At the HSE06 level, cesium monosilicide in P42/nmc shows a theoretical band gap Eg of 2.20 eV.
At the DD-r²SCANH with spin-orbit coupling level, Li6SrMg4Si2Te2Se2 in R-3m shows a theoretical band gap Eg of 1.37 eV.
According to r²SCAN0, AuAl7F24 in P-1 (no spin) has a theoretical band gap Eg of 3.64 eV.
At the HSE06 level, Ac4Be3O9 in R32 shows a theoretical band gap Eg of 5.54 eV.